Calculated properties

PBEsol ΔSCF on HSE06 geometries run on SiO2 on Si(001), Si atom (bonded to 1 O at 1.67 Å and 3 Si at 2.36 to 2.57 Å; 1.4 Å from the defect's centre; 0.6 Å into the Si from the interface) at an O vacancy (charge 0; 0.5 Å into the amorphous SiO2 from the interface) in a stack (remark: atoms' shifts narrowly missed their lab check; one small model of the interface; the frozen core made Si's shifts 12% too large in test molecules) finished: Si 2p core-level shift relative to the same atom in the defect-free structure = -0.46 eV, Si 2p initial-state shift referenced to the same atom without the defect = -0.13 eV, screening part of the defect-induced Si 2p core-level shift (same atom, with vs. without the defect) = -0.33 eV